O_i near the SiO2/4H-SiC(11-20) interface, 1.7 Å into the 4H-SiC from interface 2, bonded to 3 Si at charge +2, bonded to 1 C + 1 Si at charge -2
functional: DFT-r2SCAN
remark: one site in one model; a metastable level in HSE06; includes a wider rearrangement of the stack; the defect moves or rebonds away from this site; not converged with the cell's size; the same calculation in HSE06 missed its lab check
transition level above valence band of 4H-SiC (+2/+1): 1.08 eV